* Zn3Sc in Fm-3m, cubic: HISS mean atomic volume 16.0 Å³/atom
* Ga5Al3As8 in Amm2: PET-OMAD-S (machine-learned potential) mean atomic volume 22.8 Å³/atom
* ZnCsAs in P63/mmc, hexagonal: r2SCAN+D3(BJ) mean atomic volume 30.1 Å³/atom
* ordered Ge0.5Si2.5C in Amm2, orthorhombic: GFN1-xTB (tight binding) mean atomic volume 16.5 Å³/atom
* Ba2GeO4 in I4/mmm, tetragonal, uniaxial strain ∥ [001]: +1%: MACE-MPA-0 (machine-learned potential) mean atomic volume 15.5 Å³/atom
* Mo7Al in P4/mmm, tetragonal: SCAN+rVV10 mean atomic volume 15.4 Å³/atom
* AgLi3Ge2O6 in P21, monoclinic: r2SCAN+D3(BJ) mean atomic volume 11.7 Å³/atom
* InKCs2Cl6 in R-3, rhombohedral: Hartree-Fock mean atomic volume 36.8 Å³/atom